{"formula": "orthorhombic palladium monosilicide", "xc": "DFT (PBEsol)", "formation energy from the elements [eV per atom]": -0.6, "measured": "formation enthalpy -54 kJ/mol"}
{"formula": "CdZnTe2", "sg": "I-42d", "xc": "PET-MAD-S 1.6 (machine-learned potential)", "energy relative to the P-4m2 phase [meV per atom]": -5.94}